{"compound": "6H-Al3Pu", "experimental value": "density = 6.894 g/cm³ (hexagonal, form stable below 1188 K, X-ray density)", "method": "r2SCAN", "calculated density [g/cm3]": 7.01, "energy relative to the most stable decomposition products [meV atom⁻¹]": 8, "cohesive energy [eV atom⁻¹]": 3.88, "Fermi-level density of states [per eV per atom]": 0.80}
{"compound": "SnHgAg2TeSe3", "space_group": "P1", "method": "HSE06+D3", "theoretical direct gap Eg^dir [eV]": 0.65, "bandgap calculated with spin–orbit coupling (SOC) [eV]": 0.53, "calculated density [g/cm3]": 6.64, "energy relative to the most stable decomposition products [meV atom⁻¹]": 40}
{"compound": "Sr2Ir", "space_group": "Fm-3m", "method": "r2SCAN", "calculated density [g/cm3]": 6.51, "energy relative to the most stable decomposition products [meV atom⁻¹]": 157, "cohesive energy [eV atom⁻¹]": 3.67, "Fermi-level density of states [per eV per atom]": 1.02}
{"compound": "Fe-Ni-Ga compound Fe5Ni6Ga", "space_group": "Immm", "system": "(123) slab", "method": "r2SCAN", "specific surface energy [J m⁻²]": 2.08}
{"compound": "Na6MgZr3Si2O24P4", "space_group": "P1", "method": "r2SCAN+rVV10", "formation energy from the elements [eV atom⁻¹]": -2.88}
{"compound": "niobium telluride (NbTe5)", "space_group": "P2_1/m", "method": "r2SCAN+D4", "magnetization M [Bohr magnetons per atom]": 0.04}
{"compound": "tungsten molybdenum selenide (W3MoSe8)", "space_group": "P-6m2", "method": "r2SCAN+rVV10", "calculated density [g/cm3]": 8.57, "energy relative to the most stable decomposition products [meV atom⁻¹]": 1, "cohesive energy [eV atom⁻¹]": 5.05}
{"compound": "stannite SnCdCu2S4", "space_group": "I-42m", "method": "r2SCANh", "V/N [Å³/atom]": 21.2}
{"compound": "sodium lanthanum antimonide (NaLaSb)", "space_group": "P6_3/mmc", "method": "r2SCAN", "bulk modulus B [GPa]": 42}
{"compound": "CeRhIn", "space_group": "P-62m", "system": "(11-21) surface, slab: large", "method": "r2SCAN", "H adsorption energy (r2SCAN) [eV]": -0.411}
{"compound": "Hf-Ru-In compound Hf4Ru5In", "space_group": "R-3m", "method": "r2SCAN", "calculated density [g/cm3]": 13.27, "energy relative to the most stable decomposition products [meV atom⁻¹]": -1, "cohesive energy [eV atom⁻¹]": 6.69, "Fermi-level density of states [per eV per atom]": 0.36}
{"compound": "lanthanum cobalt germanide (LaCoGe2)", "space_group": "Cmcm", "system": "(131) slab", "method": "r2SCAN", "r²SCAN adsorption energy E_ads of molecularly adsorbed H2O [eV]": -0.77}